According to DFT (r2SCAN), the (11-20) surface of BaAuO2 (R-3m) (4.2 Å film) has a surface formation energy of 0.4 J/m².
According to DFT (r2SCAN), the (110) surface of Y3Co2Zn (P4/mmm) (9.4 Å film) has a magnetic moment per atom of 0.2 Bohr magnetons per atom.
According to hybrid DFT (HSE06), oxygen substituting for fluorine (OF) in cubic perovskite potassium trifluoroferrate(II) (16.7% O doping) has a density of states within about 0.4 eV of the Fermi energy of 0.190 states/eV per atom, a spin polarisation of the electronic states near the Fermi level of -100 % and a cell spin magnetic moment of 9 μ_B.
According to DFT (PBEsol), a neutral Te vacancy (site 2 of 3) in Zn8S5Te3 (Cm) (32-atom cell, from the pure elements) has a defect formation enthalpy ΔH_f of 2.3 eV.
According to DFT (r2SCAN), silicon substituting for germanium (SiGe) in Ge1 Ni2 P1 Y1 (I4mm) (1-in-5 replacement) has a substitutional energy of -0.5 eV.
According to optB88-vdW, neutral antisite tungsten on the vanadium sublattice (W_V) (site 2 of 2) in S8 Ta1 V2 W1 (P3m1) (36-atom supercell, referenced to the pure elements) (remark: doubtful: it includes the strain energy of another functional's geometry) has a defect formation enthalpy ΔH_f of 0.5 eV.
According to r2SCAN+SOC, Pt1 Ru6 (R-3m) has a density of states within about 0.2 eV of the Fermi energy of 1.073 states/eV per atom.
According to r2SCAN+rVV10, a neutral Sn vacancy in AgInSn (P2/m) (24-atom cell, from the pure elements) has a defect formation enthalpy ΔH_f of 0.6 eV.
At the DD-RSH-CAM level, silicon substituting for oxygen (SiO) in 2H-ScCuO2 (6.25% Si doping) shows a calculated maximum bandgap in the neighbourhood of the Fermi energy of 1.803 eV and a calculated occupied-unoccupied gap of 0.962 eV. When undoped ScCuO2 (phase not stated) is measured, the optical gap is 3.3 eV.
At the AM05 level, B substituting for C (site 2 of 5) in TaNb9C5 (P3m1) (20% B) shows a density of states within about 0.4 eV of the Fermi energy of 0.548 states/eV per atom.
According to DFT (PBEsol), a (100) slab of Fe1 Ir1 Si2 Y1 (I-4m2) (8.0-Å-thick slab) has a density of states within about 0.2 eV of the Fermi energy of 0.749 states/eV per atom, a spin polarisation of the electronic states near the Fermi level of -30.87 % and a max. atomic spin moment m_s of 1.908 μ_B.
At the DFT (PBEsol) level, Ba3 Ga2 Pd2 (Immm) (remark: without LO-TO splitting) shows a top zone-centre optical mode of 192 cm^-1.
At the DFT (r2SCAN) level, a neutral niobium vacancy (VNb) in Nb2 Si6 W1 (C222) (36-atom supercell, referenced to the pure elements) shows a defect formation enthalpy ΔH_f of 3.6 eV.
At the MS-PBEl level, niobium substituting for cobalt (NbCo) in B20 cobalt monosilicide (P213) (1-in-16 replacement) (remark: doubtful: it includes the strain energy of another functional's geometry) shows a substitutional energy of 2.7 eV.
At the HSE03 level, a (010) slab of Co1 Ni1 (Pnma) (7.9-Å-thick slab) shows a calculated band-gap energy of 0.0 eV.
According to hybrid DFT (HSE06), a (001) slab of Pt3 Si1 (Pnma) (8.3-Å-thick slab) has a work function φ of 5.0 eV.